DFT results

r²SCAN+rVV10 gives the reaction TiH* + F* + SiH4(g) → TiH2* + SiH3F(g) at a top Ti atom (originally bonded to 4 O and 2 F) on fluorinated anatase TiO2(101) with an F coverage of 10.3 nm⁻² (1.16 nm² supercell) (remark: not checked against measurements; a state may be metastable) a ΔE_rxn for the ligand-uptake step of 0.55 eV.

RPBE//r²SCAN+rVV10 gives the reaction Ag* + PMe3(g) → Ag(PMe3)* at a top Ag atom (originally bonded to 4 Cl) on AgCl(100) (1.81 nm² cell) (remark: not checked against measurements; the whole slab distorted, so it may not be the real surface) a ΔE_rxn for the ligand-uptake step of -0.32 eV.

ωB97M-V//r²SCAN+rVV10 gives the reaction Hf(C2H5)* + F* + Zn(C2H5)2(g) → Hf(C2H5)2* + ZnF(C2H5)(g) at a top Hf atom (originally bonded to 6 F) on (-111) surface of HfF4 (1.78 nm² supercell) (remark: not checked against measurements) a ΔE_rxn for the ligand-uptake step of 1.13 eV.

RPBE//r²SCAN+rVV10 predicts that the reaction Co* + H(Me2amd)(g) → Co(Me2amd)* + H* (on O) (Me2amd = N,N'-dimethylacetamidinate) at a top Co atom (originally bonded to 5 O) on pristine CoO(100) surface (1.42 nm² supercell) (remark: not checked against measurements; a state may be metastable) has a ΔE_rxn for the ligand-uptake step of 0.04 eV.

r²SCAN+rVV10 predicts that the reaction Al* + NMe3(g) → Al(NMe3)* at a top Al atom (originally bonded to 5 F) on 5-fold site of α-AlF3(01-12) (1.92 nm² supercell) (remark: not checked against measurements) has a ΔE_rxn for the ligand-uptake step of -1.90 eV.

HSE06-D3(BJ)//r²SCAN+rVV10 gives the reaction Fe(CH3)2* + F* + CH4(g) → Fe(CH3)3* + HF(g) at a top Fe atom (originally bonded to 5 F) on FeF3(01-12) at its fivefold site (1.33 nm² cell) (remark: not checked against measurements; a state may be metastable; its electronic state is in doubt) a ΔE_rxn for the ligand-uptake step of 2.12 eV.

RPBE//r²SCAN+rVV10 predicts that the reaction InCl3(CO)* + CO(g) → InCl3(CO)2* at a top In atom (originally bonded to 5 O) on clean bixbyite In2O3(111) (1.78 nm² supercell) (remark: not checked against measurements; a state may be metastable) has a ΔE_rxn for the ligand-uptake step of 0.07 eV.

HSE06-D3(BJ)//r²SCAN+rVV10 predicts that the reaction Ga(NMe3)* + NMe3(g) → Ga(NMe3)2* at a top Ga atom (originally bonded to 5 F) on GaF3(01-12) at its fivefold site (2.01 nm² cell) (remark: not checked against measurements; a state may be metastable) has a ΔE_rxn for the ligand-uptake step of 0.72 eV.

RPBE//r²SCAN+rVV10 predicts that the reaction La(acnac)* + F* + Hacnac(g) → La(acnac)2* + HF(g) (acnac = 4-iminopent-2-en-2-olate) at a top La atom (originally bonded to 9 F) on LaF3(0001) (1.33 nm² cell) (remark: not checked against measurements; a state may be metastable) has a ΔE_rxn for the ligand-uptake step of 1.51 eV.

ωB97M-V//r²SCAN+rVV10 gives the reaction AlCl3* + CO(g) → AlCl3(CO)* at a top Al atom (originally bonded to 3 O) on bare amorphous Al2O3 surface (1.11 nm² supercell) (remark: not checked against measurements; a state may be metastable; one patch of a glass that a learned potential made) a ΔE_rxn for the ligand-uptake step of -0.08 eV.

ωB97M-V//r²SCAN+rVV10 predicts that the reaction Sc* + F* + HNMe2(g) → Sc(NMe2)* + HF(g) at a top Sc atom (originally bonded to 6 F) on ScF3(100) at its sixfold site (1.62 nm² cell) (remark: not checked against measurements) has a ΔE_rxn for the ligand-uptake step of 1.04 eV.

RPBE//r²SCAN+rVV10 gives the reaction Pb(CH3)* + F* + Al(CH3)3(g) → Pb(CH3)2* + AlF(CH3)2(g) at a top Pb atom (originally bonded to 7 F) on β-PbF2(111) surface (1.35 nm² supercell) (remark: not checked against measurements; may include a rearrangement of the surface) a ΔE_rxn for the ligand-uptake step of -1.49 eV.

rev-vdW-DF2//r²SCAN+rVV10 predicts that the reaction NiCl2* + CO(g) → NiCl2(CO)* at the added Ni atom (originally bonded to 3 Ni) on Ni(111) with an adatom (1.30 nm² cell) (remark: not checked against measurements; a state may be metastable) has a ΔE_rxn for the ligand-uptake step of -1.58 eV.

HSE06-D3(BJ)//r²SCAN+rVV10 predicts that the reaction Cd* + TMEDA(g) → Cd(TMEDA)* (TMEDA = tetramethylethylenediamine) at a top Cd atom (originally bonded to 7 F) on (111) surface of CdF2 (1.50 nm² supercell) (remark: not checked against measurements) has a ΔE_rxn for the ligand-uptake step of -1.38 eV.

rev-vdW-DF2//r²SCAN+rVV10 gives the reaction Ga* + Htfac(g) → Ga(tfac)* + H* (on O) (tfac = trifluoroacetylacetonate) at a top Ga atom (originally bonded to 3 O) on pristine β-Ga2O3(010) (1.37 nm² supercell) (remark: not checked against measurements; a state may be metastable; the surface is metastable, as it has a lower form) a ΔE_rxn for the ligand-uptake step of -3.06 eV.

HSE06-D3(BJ)//r²SCAN+rVV10 predicts that the reaction Hf(NH2)3* + F* + NH3(g) → Hf(NH2)4* + HF(g) at a top Hf atom (originally bonded to 6 F; already out on the surface, 6.3 Å from its lattice site) on surface-fluorinated monoclinic HfO2(-111) (F coverage: 18.3 atoms/nm²) (rebuilt surface, 1.31 nm² simulation cell) (remark: not checked against measurements; the surface has many rebuilt forms, and lower ones may exist; the surface is metastable, as it has a lower form) has a ΔE_rxn for the ligand-uptake step of 0.91 eV.